Compound & Symmetry & Theory & Result \\
\hline
ordered Sr0.5Ca0.5Sn & Pmc2_1 & r2SCAN & reflectance trough wavelength 460 nm; minimum reflectance of the dip 42 % \\
ScMg2Ag & Cmcm & r2SCAN & scandium electric field gradient (V_zz) 2.48 ×10²¹ V/m²; Sc quadrupolar asymmetry parameter η_Q 0.75; magnitude of the Sc quadrupole coupling constant 13.2 MHz; highest Sc NQR frequency 2.66 MHz; magnesium electric field gradient (V_zz) -0.69 ×10²¹ V/m²; Mg quadrupolar asymmetry parameter η_Q 0.29 \\
Ag2PbAuCl6 & P-1 & r2SCAN+rVV10 & n(Ag 4d) per atom summed over filled states 9.9; band center ε_4d − E_VBM of occupied Ag states -2.14 eV; n(Pb 6s) per atom summed over filled states 2.0; band center ε_6s − E_VBM of occupied Pb states -6.93 eV; n(Pb 6p) per atom summed over filled states 1.3; n(Au 5d) per atom summed over filled states 9.4 \\
Ca2FeAl2HSi4BO16 & P-1 & r2SCAN+U & B/G ratio 1.75; P-wave velocity V_P 8.09 km s⁻¹; transverse sound velocity 4.61 km s⁻¹; average elastic wave velocity v_m 5.12 km s⁻¹; θ_Debye 696 K; minimum phonon thermal conductivity 2.0 W/(m·K) \\